Simulation summary

* K2NaCl3 in P-3m1, (11-20) surface, 8.6 Å film: PBE+D3(BJ) ionization potential 5.98 eV
* BiSbTe3 in P2/m, sheet, 1 layer: PBE+D3 ionization potential 5.10 eV
* (100)-oriented Ga2InSb3 surface in No. 44, 6.6 Å film: HSE06 (remark: doubtful: the step to a band edge, which was taken from another method's bands, may not hold here) ionization potential 4.92 eV
* InGa4P5 in R3m, (11-20) surface, 3.9 Å film: PBEsol ionization potential 5.57 eV
* karrooite (MgO5Ti2), (001) surface, 5.0 Å film: PW91 ionization potential 6.00 eV
* (0001)-oriented α-quartz O2Si surface, 12.9 Å film: PBE ionization potential 8.37 eV [experiment: O2Si (amorphous): ionisation energy = 9.4 eV]
* (110)-oriented BeO2Zn surface in No. 122, 7.5 Å film: PBEsol ionization potential 6.32 eV
* (11-20)-oriented Al4GaP5 surface in No. 160, 5.8 Å film: PBE+D4 ionization potential 5.73 eV
* (11-20)-oriented GeSi2Sn surface in No. 160, 6.1 Å film, hydrogen-capped: PBEsol ionization potential 4.73 eV
* SnSi5 in I-4m2, (100) surface, 7.9 Å film, hydrogen-capped: LDA ionization potential 4.54 eV
* (010)-oriented As6GaIn5 surface in No. 8, 6.5 Å film: r²SCAN ionization potential 5.11 eV
* 2H-Te2W, 2D slab, 2 layers: optB88-vdW ionization potential 4.91 eV